Calculated properties

compound & case & functional & remark & E_B(Ga 2p3/2) − E_B(substrate Ga 2p3/2) [eV] \\
\hline
hydroxylated β-Ga2O3(010), with 5.8 terminal OH and 5.8 bridging OH per nm² & surface Ga atom (bonded to 5 O, and to Cl of the adsorbate; 1.8 Å below the adsorbate-free surface's top heavy atom) beside reacted SiMe3Cl (split into C3H9Si (on O) and Cl (on Ga)), coverage 0.73 per nm² & PBEsol ΔSCF on r²SCAN+rVV10 geometries & its lab check passed, but had no case like this; other products may be lower & 0.04 \\
clean (10-10)-oriented GaN surface & surface Ga atom (bonded to 3 N, and to Cl of the adsorbate; 0.1 Å below the adsorbate-free surface's top heavy atom; one of 2 alike) beside intact adsorbed ZrCl4, coverage 1.01 × 10¹⁴ cm⁻² & HSE06 ΔSCF on r²SCAN+rVV10 geometries & its lab check passed, but had no case like this & 1.05 \\